HSE06 + SOC predicts that n-type carriers in K3Y(BO3)2 in Pnnm, #58 has a Seebeck coefficient at 300 K (doping 1e+18 per cm³) of -420 μV/K, a Seebeck coefficient at 300 K (doping 1e+19 per cm³) of -228 μV/K and a Seebeck coefficient at 300 K (doping 1e+20 per cm³) of -76 μV/K.
HSE06 + SOC predicts that hole-type charge carriers in BeAlB in F-43m, #216 has a Seebeck coefficient at 300 K (doping 1e+18 per cm³) of 462 μV/K, a Seebeck coefficient at 300 K (doping 1e+19 per cm³) of 322 μV/K, a Seebeck coefficient at 300 K (doping 1e+20 per cm³) of 140 μV/K and a Seebeck coefficient at 300 K (doping 1e+21 per cm³) of 32 μV/K.
r²SCAN + SOC gives hole-type charge carriers in Cu3Mg2SbO6 in R-3c, #167 (remark: The undoped crystal's own electrons and holes change the coefficient by 10 μV/K or more up to 10¹⁸ per cm³ at 900 K, and the second set's often at heavier doping and lower temperature too. Those values hang on the gap, and on giving electrons and holes the same relaxation time. r2SCAN usually makes a gap too narrow. HSE06 gives these bands a gap of 2.50 eV) a Seebeck coefficient at 300 K (doping 1e+18 per cm³) of 810 μV/K, a Seebeck coefficient at 300 K (doping 1e+19 per cm³) of 612 μV/K, a Seebeck coefficient at 300 K (doping 1e+20 per cm³) of 415 μV/K and a Seebeck coefficient at 300 K (doping 1e+21 per cm³) of 228 μV/K.
HSE06 + SOC predicts that n-type carriers in RbC2N7O6 in P-1, #2 (remark: The electrons are so heavy that they may hop rather than move in bands, which the calculation assumes) has a Seebeck coefficient at 300 K (doping 1e+18 per cm³) of -718 μV/K, a Seebeck coefficient at 300 K (doping 1e+19 per cm³) of -520 μV/K, a Seebeck coefficient at 300 K (doping 1e+20 per cm³) of -321 μV/K and a Seebeck coefficient at 300 K (doping 1e+21 per cm³) of -113 μV/K.
r²SCAN + SOC predicts that n-type carriers in α-hexacelsian (barium aluminum silicate) has a Seebeck coefficient at 300 K (doping 1e+18 per cm³) of -403 μV/K, a Seebeck coefficient at 300 K (doping 1e+19 per cm³) of -213 μV/K and a Seebeck coefficient at 300 K (doping 1e+20 per cm³) of -68 μV/K.
HSE06 + SOC gives hole-type charge carriers in pyrargyrite (silver orthothioantimonite) a Seebeck coefficient at 300 K (doping 1e+18 per cm³) of 408 μV/K, a Seebeck coefficient at 300 K (doping 1e+19 per cm³) of 216 μV/K and a Seebeck coefficient at 300 K (doping 1e+20 per cm³) of 71 μV/K.
HSE06 + SOC predicts that hole-type charge carriers in CdIn2SnAs4 in I-42m, #121 has a Seebeck coefficient at 300 K (doping 1e+18 per cm³) of 414 μV/K, a Seebeck coefficient at 300 K (doping 1e+19 per cm³) of 233 μV/K, a Seebeck coefficient at 300 K (doping 1e+20 per cm³) of 94 μV/K and a Seebeck coefficient at 300 K (doping 1e+21 per cm³) of 38 μV/K.
HSE06 + SOC predicts that hole-type charge carriers in AgAsO3 in C2/m, #12 has a Seebeck coefficient at 300 K (doping 1e+18 per cm³) of 621 μV/K, a Seebeck coefficient at 300 K (doping 1e+19 per cm³) of 422 μV/K, a Seebeck coefficient at 300 K (doping 1e+20 per cm³) of 227 μV/K and a Seebeck coefficient at 300 K (doping 1e+21 per cm³) of 66 μV/K.
r²SCAN + SOC gives hole-type charge carriers in K2Zr(BO3)2 in R-3m, #166 a Seebeck coefficient at 300 K (doping 1e+18 per cm³) of 623 μV/K, a Seebeck coefficient at 300 K (doping 1e+19 per cm³) of 426 μV/K, a Seebeck coefficient at 300 K (doping 1e+20 per cm³) of 231 μV/K and a Seebeck coefficient at 300 K (doping 1e+21 per cm³) of 61 μV/K.
r²SCAN + SOC gives hole-type charge carriers in BaPb in Cmcm, #63 (remark: The undoped crystal's own electrons and holes change the coefficient by 10 μV/K or more up to 10²¹ per cm³ at 300 K, up to 10²¹ at 600 K and up to 10²¹ at 900 K, and the second set's often at heavier doping and lower temperature too. Those values, of which some even have their sign reversed, hang on the overlap, and on giving electrons and holes the same relaxation time. r2SCAN can close a real gap. HSE06 gives these bands no gap) a Seebeck coefficient at 300 K (doping 1e+18 per cm³) of -8 μV/K, a Seebeck coefficient at 300 K (doping 1e+19 per cm³) of -8 μV/K, a Seebeck coefficient at 300 K (doping 1e+20 per cm³) of -7 μV/K and a Seebeck coefficient at 300 K (doping 1e+21 per cm³) of -1 μV/K.
r²SCAN + SOC gives n-type carriers in KAlP4O12 in C2/m, #12 a Seebeck coefficient at 300 K (doping 1e+18 per cm³) of -417 μV/K, a Seebeck coefficient at 300 K (doping 1e+19 per cm³) of -225 μV/K and a Seebeck coefficient at 300 K (doping 1e+20 per cm³) of -75 μV/K.
r²SCAN + SOC predicts that electrons in Au3NbTe2Se2 in Cmm2 (remark: The undoped crystal's own electrons and holes change the coefficient by 10 μV/K or more up to 10¹⁸ per cm³ at 900 K, and the second set's often at heavier doping and lower temperature too. Those values hang on the gap, and on giving electrons and holes the same relaxation time. r2SCAN usually makes a gap too narrow. HSE06 gives these bands a gap of 1.46 eV) has a Seebeck coefficient at 300 K (doping 1e+18 per cm³) of -430 μV/K, a Seebeck coefficient at 300 K (doping 1e+19 per cm³) of -246 μV/K, a Seebeck coefficient at 300 K (doping 1e+20 per cm³) of -141 μV/K and a Seebeck coefficient at 300 K (doping 1e+21 per cm³) of -96 μV/K.
r²SCAN + SOC gives n-type carriers in RuSi2 in Cmce, #64 (remark: The undoped crystal's own electrons and holes change the coefficient by 10 μV/K or more up to 10¹⁸ per cm³ at 600 K and up to 10¹⁹ at 900 K, and the second set's often at heavier doping and lower temperature too. Those values, of which some even have their sign reversed, hang on the gap, and on giving electrons and holes the same relaxation time. HSE06 gives these bands a gap of 1.13 eV) a Seebeck coefficient at 300 K (doping 1e+18 per cm³) of -624 μV/K, a Seebeck coefficient at 300 K (doping 1e+19 per cm³) of -430 μV/K, a Seebeck coefficient at 300 K (doping 1e+20 per cm³) of -263 μV/K and a Seebeck coefficient at 300 K (doping 1e+21 per cm³) of -125 μV/K.
HSE06 + SOC gives electrons in Ag2CuAsO4 in P1 a Seebeck coefficient at 300 K (doping 1e+18 per cm³) of -443 μV/K, a Seebeck coefficient at 300 K (doping 1e+19 per cm³) of -249 μV/K and a Seebeck coefficient at 300 K (doping 1e+20 per cm³) of -85 μV/K.
HSE06 + SOC predicts that holes in In3GaN4 in Cm has a Seebeck coefficient at 300 K (doping 1e+18 per cm³) of 526 μV/K, a Seebeck coefficient at 300 K (doping 1e+19 per cm³) of 332 μV/K, a Seebeck coefficient at 300 K (doping 1e+20 per cm³) of 172 μV/K and a Seebeck coefficient at 300 K (doping 1e+21 per cm³) of 84 μV/K.
r²SCAN + SOC predicts that hole-type charge carriers in Ca3Sn2O7 in Cmcm, #63 has a Seebeck coefficient at 300 K (doping 1e+18 per cm³) of 651 μV/K, a Seebeck coefficient at 300 K (doping 1e+19 per cm³) of 453 μV/K, a Seebeck coefficient at 300 K (doping 1e+20 per cm³) of 259 μV/K and a Seebeck coefficient at 300 K (doping 1e+21 per cm³) of 96 μV/K.